Calculated properties

Crystal & Symmetry & Functional & Result \\
\hline
W$_{3}$TiSi$_{8}$ & #123 & optB88-vdW & near-Fermi-level density of states (DOS, window half-width ≈ 0.4 eV) 0.227 states/eV per atom \\
LaCo$_{2}$NiC & #123 & DFT (r2SCAN) & near-Fermi-level density of states (DOS, window half-width ≈ 0.4 eV) 0.678 states/eV per atom; highest Γ-point phonon frequency of the simulation cell 593.0 cm-1 \\
MoRu$_{2}$IrAl$_{2}$ & #107 & vdW-DF-cx & near-Fermi-level density of states (DOS, window half-width ≈ 0.4 eV) 0.484 states/eV per atom \\
Ti2MoWGe4Si4 & C222 & hybrid DFT (HSE06) & near-Fermi-level density of states (DOS, window half-width ≈ 0.4 eV) 0.231 states/eV per atom \\